Simulation summary

At the DFT-LDA level, ordered Zn0.5Cd0.5O (P-6m2) shows a N(E) within ~0.4 eV of EF of 0.130 states/eV per atom.
At the PET-OMat-S (machine-learned potential) level, In4P3N (P-43m) shows an atomic volume of 23.5 Å^3/atom.
At the MS2 level, γ-FeSi2 (+1.2% biaxial strain in the (001) plane) shows a calculated band gap of 0.00 eV. In experiments on unstrained FeSi2 (β, Cmce), the band gap is 0.85 eV (direct, approximate).
At the r2SCAN meta-GGA level, SnAg2BeSe4 (I-4) shows a formation enthalpy of -0.45 eV/atom.